Crystal	Case	Theory	Remark	Result
H abstraction from CH$_3$CH$_2$OH* forming CH$_2$CH$_2$OH* and H* on Mo(110) functionalized with 2.3 acac per nm²	1.75 nm² cell, acac: acetylacetonate	rev-vdW-DF2	this method missed its lab check on clean surfaces' barriers; the layer has a lower arrangement that the search missed; the clean surface's cell may differ in width	E$_{TS}$(covered) − E$_{TS}$(clean), both relative to the gas phase 0.18 eV
aqueous species Sn(SO$_4$)(OH)(H$_2$O)$_2$⁻	distorted seesaw, singlet, ligand bound by 1 sulfuryl O; ligand, in any protonation state: sulfate	B3LYP-D4/C-PCM with no outer waters	-	tin–sulfuryl O bond length 2.224 Å; tin–hydroxide bond length 2.077 Å; shortest bond distance between tin and an aqua ligand 2.581 Å; max. tin–water bond length r(Sn–O$_w$) 2.597 Å
addition reaction VOCl$_3$ + CH$_3$OH → V(CH$_3$O)(OH)Cl$_3$ in the gas phase	-	ωB97M-V//ωB97X-D3(BJ)	-	Eckart tunneling correction factor for the highest transition state at 100 °C 5.6
a-InGaZnO$_4$ (6.9 OH/nm²)	band of the Zn-C stretch of CH2 bonded to C and Zn (mixed with the Ga-O stretch of O bonded to Ga, In and Zn; one mode per cell) at the reacting site before the step O-H* + O-ZnEt* → (O)2Zn* + C2H6 (earlier: ZnEt2 binds at O-H and loses Et as C2H6), 1.2 nm² cell	r2SCAN+rVV10	not checked against measurements; one small patch, and a learned potential made the glass	IR intensity per cell with the field normal to the surface 8.6 km/mol
amorphous indium zinc oxide with an atomic In:Zn ratio of 5:1	In atom (bonded to 5 O; 3.88 Å from the defect) at an O vacancy with one H 2.8 Å away (charge -1; as H on metal; the missing O was bonded to 2 In and 1 Zn; the metals nearest to the vacant site are In at 1.8 Å, Zn at 1.9 Å, In at 2.5 Å, Zn at 2.7 Å and In at 3.6 Å)	r2SCAN meta-GGA	not checked against measurements; a learned potential made the glass; it may ionize in a larger cell; metals trap two of the electrons, and in HSE06 such forms are almost never as stable as charge +1; without the cell's charged background, about 0.2 eV higher per unit of positive charge; with the core hole its sign may differ	In 1s binding energy shift without final-state effects, relative to the In average in the defect-free film 0.00 eV; ΔE$_B$(In 1s, initial state) with respect to the same site in the defect-free cell 0.12 eV
protonolysis reaction In(CH3)3 + (CH3)2NNH2 → In(CH3N(CH3)NH)(CH3)2 + CH4 in the gas phase	-	ωB97X-D3(BJ)	-	entropy of reaction at 298 K and 1 bar -44.5 J/(mol K); ΣZPE(products) − ΣZPE(reactants) -3.2 kJ mol⁻¹
perovskite-type CaTiO$_3$ co-doped on the Ti sublattice with 1 Zn and 2 Ta per 8 formula units	lowest arrangement found, stress-free, space group P1, pseudocubic axes a ≤ b ≤ c	PBEsol on r2SCAN+rVV10 geometries	not checked against measurements	⟨Z*$_{aa}$⟩ of Ca 2.42 e; mean Ca BEC along b 2.48 e; mean Born effective charge Z*$_{cc}$ of Ca 2.46 e; ⟨Z*$_{aa}$⟩ of Ti 6.73 e; mean Ti BEC along b 6.65 e; mean Born effective charge Z*$_{cc}$ of Ti 6.05 e
solid Re(C10H8N)(CO)3 (C10H8N has SMILES C1=C[N-]C(=C2C=CC=C2)C=C1)	molecular crystal, space group P21/c, 4 formula units per primitive cell	rev-vdW-DF2	this method missed its lab check on differences between like compounds; this functional's sublimation energies depend on the pseudopotentials	static-lattice sublimation energy 121.5 kJ mol⁻¹; molar enthalpy of sublimation at T = 298 K 115.8 kJ mol⁻¹; rigid-molecule static sublimation energy (in-crystal molecular geometry) 126.1 kJ mol⁻¹; energy change on relaxing an isolated molecule from its crystal geometry -4.6 kJ mol⁻¹
CH3CH2I adsorbed on Ir(111) precovered with 11.6 F per nm²	1.03 nm² cell	rev-vdW-DF2	this method missed its lab check on clean surfaces	chemisorption or physisorption energy (negative if bound) -2.38 eV; change in adsorption energy relative to the clean surface (positive = weaker binding) -1.21 eV
(Sc, P)-codoped t-Hf$_{0.5}$Zr$_{0.5}$O$_2$ (P42/nmc) with dopants on 9.38% and 9.38% of cation sites, respectively	stress-free, one quasi-random Hf13Zr13Sc3P3O64 cell	r2SCAN meta-GGA	not checked against measurements; the tetragonal cell is distorted, and is tetragonal only on average; the cell is held, and may deform if free	⟨ε$_∞$⟩ 4.64
amorphous oxide with a metal composition of In:Ga:Zn = 1:1:2	O atom (neighbours Zn at 1.85 Å (which has 3 O), Zn at 2.02 Å (4 O), Zn at 2.02 Å (4 O), In at 2.14 Å (5 O)), defect-free, quenched sample 7, rearranged to a lower form, 1 eV broadening, energy scale calibrated to ZnO's measured peak	r2SCAN with a full core hole	not checked against measurements; a learned potential made the glass	O K-edge absorption cross section at the 1st of 3 peaks 1.00 Mb; O K-edge XANES peak height (absolute cross section, 2nd of 3 peaks) 0.88 Mb; maximum cross-section of the 3rd of 3 peaks in the O K-edge absorption spectrum 0.49 Mb
hydroxylated α-cristobalite SiO$_2$(101) (single silanols, 4.9 OH/nm²)	band of the antisymmetric Si-Cl stretch of Cl bonded to Si (mixed with the skeletal bend at Si bonded to three Cl and O; 3 modes per cell) at the reacting site after the step Hf-O-H* + SiCl4 → Hf-O-SiCl3* + HCl (earlier: HfCl4 binds at O-H and loses Cl as HCl, then H2O replaces the grafted group's Cl with OH, releasing HCl (three times)), 1.6 nm² cell	r2SCAN+rVV10	the product may have lower forms	⟨d⟩ of the stretching bonds 2.032 Å; axial component of the bond's Cartesian interatomic force constant 15.2 eV/Å²; band composition (share of the assigned motion) 54 %